Computed values

At the ωB97M-V//ωB97X-D3(BJ) level, the gas-phase dissociative electron attachment e⁻ + MePO3H2 → CH3PO2OH + H⁻ (parent molecule: methylphosphonic acid) (remark: not checked against measurements) shows a thermochemical threshold energy at 0 K of 4.09 eV.

At the rev-vdW-DF2 level, PF3-covered Al/Rh-terminated RhAl(110) (1.01 nm² cell) shows a work function (4.0 per nm²) of 5.25 eV, a mean Bader charge per adsorbate (4.0 per nm²) of 0.00 e, a work function (4.9 per nm²) of 5.24 eV, a mean Bader charge per adsorbate (4.9 per nm²) of -0.02 e, a work function (5.9 per nm²) of 5.18 eV and a mean Bader charge per adsorbate (5.9 per nm²) of -0.05 e.

At the PBEsol on HSE06 geometries level, the point defect Mn_{Ga} in monoclinic InGaZnO4 [#10] (Ga and Zn ordered in rows, charge +1, spin 3/2, about Cs symmetry, nucleus: Ga with 5 O at 1.86 to 2.17 Å, 3.36 Å from the atom with the most spin, mean of 2 alike) shows a quadrupole coupling eQVzz/h of ⁶⁹Ga of 9.51 MHz and a net spin on the atom (in its Voronoi cell) of 0.010 electrons.

According to HSE06, hexagonal Nb5Si3B [#193] (r2SCAN structure) has a product ρλ of resistivity and mean free path (constant mean free path, along a) of 18.0 ×10⁻¹⁶ Ω m², a product ρλ of resistivity and mean free path (constant mean free path, along c) of 14.6 ×10⁻¹⁶ Ω m² and a product ρλ of resistivity and mean free path (constant mean free path, from the conductivity's mean over directions) of 16.7 ×10⁻¹⁶ Ω m².

According to r²SCAN+rVV10, a free-standing (101) film of 5 cation layers cut from non-polar orthorhombic (Pbcn) HfO2 (indexed on a 4.9 × 5.7 × 5.2 Å cell, bare) (remark: not checked against measurements) has an effective coordination number in cation layer 1 (counted from the surface, mean of both faces) of 4.6, an effective coordination number in cation layer 2 (counted from the surface, mean of both faces) of 5.5 and an effective coordination number in cation layer 3 (counted from the surface, mean of both faces) of 5.8.

According to r²SCAN-D4//PBE0-D3(BJ), the gas-phase reaction AlH2(OSiMe3) → AlH2 + OSiMe3 (remark: not checked against measurements) has a bond dissociation enthalpy at 298 K of 535.1 kJ/mol.

According to ωB97M-V//ωB97X-D3(BJ), the gas-phase dissociation WCl5(SH)⁻ → WCl5 + SH⁻ (remark: not checked against measurements; far from the other functionals) has a dissociation energy at 0 K of 3.17 eV.

At the HSE06 level, the Σ17 (334)[1-10] symmetric tilt grain boundary in diamond-structure silicon (remark: not checked against measurements; may depend on the cell's size) shows a work of separation of 2.48 J/m².

At the ωB97M-V//ωB97X-D3(BJ) level, the Se + Cl⁻ dissociation channel of gas-phase SeCl⁻ (remark: not checked against measurements) shows a dissociation energy at 0 K of 1.53 eV.

At the r2SCAN level, Cl_{C}-H_{i} in 4H-SiC (4H polytype, charge +2, on the C site with 4 Si at 1.89 Å) shows a Bader charge of C (mean over 3 atoms 3.6 Å from the defect's centre) of -2.70 e, a Bader charge of C (mean over 4 atoms 3.7 Å from the defect's centre) of -2.73 e, a Bader charge of Si (one atom 4.3 Å from the defect's centre) of 2.73 e and a Bader charge of C (one atom 4.8 Å from the defect's centre) of -2.73 e.

According to r2SCAN, the fcc Rh(111) / about 10 Å of melt-quenched TaN / fcc Rh(111) junction (the lowest in energy of 3 small samples, listed from the bottom up, close-packed rows parallel, the two leads twinned) (remark: this method missed its lab check; a learned potential made the glass; the film is partly ordered; it has moments that may be an artifact) has a rigid work of separation (at the weakest rigid cut) of 3.50 J/m², a relaxed work of separation (at the weakest rigid cut) of 3.39 J/m², a rigid work of separation (between the lower Rh and the TaN) of 5.62 J/m² and a rigid work of separation (between the TaN and the upper Rh) of 6.32 J/m².

According to B2GP-PLYP-D3(BJ)//ωB97X-D3(BJ), the gas-phase dissociation AuCl(N2) → Au(N2) + Cl (remark: not checked against measurements; a ligand is only loosely held, with no true bond) has a bond dissociation energy at 0 K of 4.08 eV.